First-principles data

* wurtzite AlN (P63mc), Be on Al's site next to Ti on Al's site, charge +1, Cs symmetry, atom: the defect's Be, with 3 N as neighbours: r2SCAN meta-GGA maximum eigenvalue of the atom's 3×3 on-site Hessian block (all other atoms frozen) 14.8 eV/Å², self-force constant along the middle principal axis with the rest of the lattice frozen 11.4 eV/Å², on-site force constant along the softest direction (all other atoms fixed) 6.77 eV/Å²
* cubic O3Y2 (No. 206), Al_Y–Al_Y pair, charge 0, C1 symmetry, atom: the defect's Al with the shorter distance to its nearest O, with 4 O as neighbours: r2SCAN meta-GGA (remark: the structure may be metastable in r2SCAN) maximum eigenvalue of the atom's 3×3 on-site Hessian block (all other atoms frozen) 20.9 eV/Å², self-force constant along the middle principal axis with the rest of the lattice frozen 18.3 eV/Å², on-site force constant along the softest direction (all other atoms fixed) 15.8 eV/Å²
* GaN, B_Ga–F_i pair, charge -1, C3v symmetry, atom: the defect's F, with 1 B, 4 N and 3 Ga as neighbours: r2SCAN meta-GGA maximum eigenvalue of the atom's 3×3 on-site Hessian block (all other atoms frozen) 45.6 eV/Å², self-force constant along the middle principal axis with the rest of the lattice frozen 4.55 eV/Å², on-site force constant along the softest direction (all other atoms fixed) 4.44 eV/Å²
* cubic diamond (C), B_C–C_i pair, charge 0, C1 but nearly Cs symmetry, atom: the defect's C, with 2 C and 1 B as neighbours: r2SCAN meta-GGA maximum eigenvalue of the atom's 3×3 on-site Hessian block (all other atoms frozen) 123.3 eV/Å², self-force constant along the middle principal axis with the rest of the lattice frozen 42.0 eV/Å², on-site force constant along the softest direction (all other atoms fixed) 5.48 eV/Å²
* 4H-CSi, As_Si–Cl_C pair, 4H polytype, charge -1, C1 but nearly Cs symmetry, atom: the defect's Cl, with 3 Si as neighbours: r2SCAN meta-GGA maximum eigenvalue of the atom's 3×3 on-site Hessian block (all other atoms frozen) 13.7 eV/Å², self-force constant along the middle principal axis with the rest of the lattice frozen 7.88 eV/Å², on-site force constant along the softest direction (all other atoms fixed) 7.04 eV/Å²